Within MACE-MPA-0 (machine-learned potential), BaAg2SiS3Se (Cmm2) is found to have a formation energy of -0.86 eV atom⁻¹.

In3TiCu2O6 (C2/m) was studied in HSE06 (remark: doubtful), where its formation energy equals -1.28 eV atom⁻¹.

Rh3Ni (P63/mmc) was studied in r2SCAN-L (remark: doubtful: it includes the strain energy of another functional's geometry), where its formation energy equals 0.06 eV atom⁻¹.

TiCoGe (P-62m) was studied in MACE-MPA-0 (machine-learned potential), where its formation energy equals -0.61 eV atom⁻¹.

Within r2SCAN+rVV10, Al3Cu2Co2 (I4mm) (remark: doubtful: it includes the strain energy of another functional's geometry) is found to have a formation energy of -0.29 eV atom⁻¹.

InRhRuHf (P-43m) was studied in BLYP (remark: doubtful: it includes the strain energy of another functional's geometry), where its formation energy equals -0.54 eV atom⁻¹.

Ga6BAs7 (R3m) was studied in r²SCAN, where its formation energy equals -0.31 eV atom⁻¹.

Within r2SCAN+rVV10, SnCuS3 (P21/m) is found to have a formation energy of -0.34 eV atom⁻¹.

ordered In4BiAs0.5P1.5 (Pm) was studied in PBEsol, where its formation energy equals -0.04 eV atom⁻¹.

Within r²SCAN, ordered Mg0.2Hg0.4Zn0.4Te (C222) is found to have a formation energy of -0.50 eV atom⁻¹.

Mo4W2NbTa2 (C2/m) was studied in PBEsol, where its formation energy equals -0.13 eV atom⁻¹.

Al2Ni5Co (I4/mmm) was studied in r²SCAN, where its formation energy equals -0.37 eV atom⁻¹.

PtRhScCd (F-43m) was studied in PBEsol, where its formation energy equals -0.74 eV atom⁻¹.

Within PBEsol, ordered PbCd0.5Zn0.5Se2 (Pmmm) is found to have a formation energy of -0.39 eV atom⁻¹.

MgCdIn4Se8 (R3m) was studied in r²SCAN, where its formation energy equals -0.79 eV atom⁻¹.

Within r²SCAN, UPbBa2O6 (Fm-3m) is found to have a formation energy of -2.84 eV atom⁻¹.

Pt6CrY (P4/mmm) was studied in LDA, where its formation energy equals -0.56 eV atom⁻¹.

Within r2SCAN+D3(BJ), WNb2TaC4 (R-3m) (R-3m order with 20% unlike pairs) is found to have a formation energy of -0.49 eV atom⁻¹.

Within SevenNet-0 (machine-learned potential), Ga5In2As5Sb2 (R3m) is found to have a formation energy of -0.24 eV atom⁻¹.

Within HSE06, MnVB6 (Cm) is found to have a formation energy of -0.23 eV atom⁻¹.

ordered Cd0.25Zn0.5Hg0.25S (I-4) was studied in r²SCAN, where its formation energy equals -0.73 eV atom⁻¹.

Within rVV10, LaAg2InO2Se2 (P4mm) (remark: doubtful: it includes the strain energy of another functional's geometry) is found to have a formation energy of -1.31 eV atom⁻¹.

TaInCd2O6 (R3) was studied in HSE06, where its formation energy equals -1.89 eV atom⁻¹.

LuNi2Ge2 (I4/mmm) was studied in MACE-MPA-0 (machine-learned potential), where its formation energy equals -0.65 eV atom⁻¹.